First-principles data

MoMnFeAl [F-43m], (110) surface, 6.1 Å film by rMS-RPBEl (remark: doubtful) -> WF 4.62 eV
FePd3 [R-3m], (11-20) surface, 6.8 Å film by HSE06 (remark: doubtful: the cells may be in different spin or electronic states, so their differences needn't come from the stated change) -> WF 4.43 eV
Ti$_{2}$ZrMoC$_{4}$(11-20) surface [R3m], 7.8 Å film by r2SCAN -> WF 3.63 eV
Pd$_{8}$In, (110)-oriented film, about 12 Å thick ({100} on the underlying cubic axes), with Pt for the outermost Pd by PBEsol -> WF 5.73 eV
La8PdSn2 [C2/m], (001) surface, 12.9 Å film by PBEsol -> WF 3.05 eV
YIrSi$_{3}$(100) surface [I4mm], 8.3 Å film by LDA -> WF 4.46 eV
HfZr$_{2}$TiN$_{4}$(110) surface [P4mm], 4.5 Å film by optB88-vdW -> WF 2.98 eV
Mn3Ge [Pm-3m], (311) surface, 6.5 Å film by PBEsol (remark: doubtful) -> WF 4.29 eV
LaSb (lanthanum antimonide) [P4/mmm], (110) surface plane, 14.6 Å film by MGGAC (remark: doubtful) -> WF 3.46 eV
MnCo$_{3}$Al$_{2}$(101) surface [P4/mmm], 5.4 Å film by r2SCAN (remark: doubtful) -> WF 4.07 eV
Li$_{2}$ZnSi(110) surface [F-43m], 6.3 Å film by PBEsol -> WF 3.16 eV
YTiIr$_{2}$Al(100) surface [I-4m2], 6.0 Å film by PBEsol -> WF 3.91 eV
Au$_{5}$Cu$_{4}$Ga$_{2}$(001) surface [C2/m], 9.6 Å film by r2SCAN-L -> WF 4.57 eV
PdAu$_{6}$In$_{2}$(010) surface [C2/m], 8.2 Å film by HSEsol -> WF 4.77 eV
Zr$_{2}$WSi$_{2}$(100) surface [P4/mbm], 6.7 Å film by HSE06 -> WF 3.88 eV
RuIr$_{8}$(110) surface [I4/mmm], 22.9 Å film by HSE06 -> WF 5.66 eV
Ir$_{8}$Rh$_{2}$Co(100) surface [C2/m], 13.2 Å film by r2SCAN -> WF 4.84 eV
Ti$_{2}$Rh$_{4}$Ni$_{2}$B(101) surface [I4/mmm], 8.8 Å film by PBEsol -> WF 5.29 eV
MoFe2Pt3 [P4/mmm], (110) surface, 7.6 Å film by PBEsol -> WF 5.01 eV
Ta$_{3}$VW$_{4}$(110) surface [P4/mmm], 6.7 Å film by r2SCAN+D3(BJ)-ATM+SOC -> WF 4.84 eV
Pd$_{2}$PtGe$_{2}$(100) surface [Cmc2$_{1}$], 7.6 Å film by HSE06 -> WF 4.78 eV
RhNiCuGa(110) surface [F-43m], 6.1 Å film by r2SCAN -> WF 4.89 eV
Sc$_{6}$NiGa$_{5}$(010) surface [Cmmm], 20.8 Å film by LDA (remark: doubtful: the result may have an error that comes from the set-up or the analysis) -> WF 4.02 eV
Y2PtAg [P4/mmm], (110) surface, 5.0 Å film by SCAN+rVV10 -> WF 3.21 eV